First-principles data

1. Ni(CH2CHCH2)2(ads) → Ni(CH2CHCH2)(CH2CCH2)(ads) + H(ads) on NiSi2(111) (Si termination, Cl precoverage 7.8 nm⁻²), surface cell area 1.15 nm²: r2SCAN+rVV10//rev-vdW-DF2 (remark: the same calculation in rev-vdW-DF2 missed its lab check on clean surfaces' barriers; it may split as it lands; the surface itself rearranges; the layer rearranges into a higher form than its reference, and a lower one may exist) activation barrier from the adsorbed reactant 2.54 eV
2. monoclinic O2Zr [P2_1/c, monoclinic], calcium incorporated on the zirconium sublattice complexed with an oxygen-site vacancy, charge +1, spin 1/2, on the O site with 3 Zr at a mean 2.09 Å, about C1 symmetry, nucleus: O with 4 Zr at 2.15 to 2.27 Å, 2.73 Å from the atom with the most spin: HSE06 (remark: this charge is never the stable one) principal ¹⁷O hyperfine value (smallest in size) -0.50 MHz, principal ¹⁷O hyperfine value (middle in size) -0.59 MHz, principal ¹⁷O hyperfine value (largest in size) -11.9 MHz, core-polarization part of the isotropic ¹⁷O hyperfine coupling 2.88 MHz
3. hydrogen-free a-SiOC containing 9 at.% carbon (Si42C10O64 cell), reaction Si-C + HBr → Si-Br + H-C of one molecule with one Si-C bond, once reacted, for a typical 1.89 Å bond whose attacked Si has 2 O and 2 C neighbours and whose leaving C has 4 Si neighbours at 82°, 112° and 120° to the bond: r2SCAN+rVV10 (remark: the glass is a bond-switching model) distance from the attacked Si to the leaving C 2.97 Å, distance from the attacked Si to the molecule's Br 2.29 Å, distance from the molecule's Br to the transferred H 2.85 Å, distance from the leaving C to the transferred H 1.10 Å
4. C_O + H near the interface of amorphous SiO2 on amorphous InGaZnO4, depth in a-SiO2 = 1.2 Å, relative to interface 1: HISS (remark: one site in one model; includes a wider rearrangement of the stack; an unsure charge correction; its depth differs with its charge; not checked against measurements) binding energy (positive if bound) relative to a free H atom (charge +2 before and after) 1.76 eV
5. H_i near the interface between amorphous SiO2 and β-Ga2O3(010), on the a-SiO2 side, 0.6 Å from interface 2, bonds: 1 O at charge +1, 1 Ga at charge -1: HSE06 (remark: one site in one model; one charge is only metastable; this method missed its lab check; includes rebonding) mass-weighted displacement ΔQ between the charge states (+1/0) 8.4 amu^½ Å
6. 4-atom nickel cluster on the bare (110) surface of rutile TiO2, no chemical reaction with the support: PBEsol (remark: the same calculation in r2SCAN+rVV10 missed its lab check; depends on the slab's thickness) energy of the heaped or upright form less the flat-lying form -0.25 eV
7. V_O near the interfaces of SiO2 on polar-terminated Al0.25Ga0.75N, Al0.25Ga0.75N(0001) metal face/a-SiO2 interface 1, 4.4 Å into the SiO2, at a site bonded to 2 Si: HISS (remark: one site in one model; shallow levels aren't counted; includes a wider rearrangement of the stack) stable charge with the Fermi level at the VBM of Al0.25Ga0.75N 2 e, stable charge with the Fermi level at the CBM of Al0.25Ga0.75N 0.00 e
8. gaseous Fe(C10H12O)(CO)3 (C10H12O has SMILES CC(=O)C=CC1=CCCC=C1), from the P21/c polymorph, 4 formula units per primitive cell: rev-vdW-DF2 dipole moment 4.81 D, lowest harmonic wavenumber 33 cm-1, mean Fe-C bond length 1.963 Å